Cs3SnTe3 in C2/c, no. 15
functional: r2SCAN+rVV10
rigidity modulus: 8 GPa
Young modulus: 20 GPa

RbSH in P21/m, (110) surface
functional: r2SCAN+rVV10
γ_surf: 0.2 J/m^2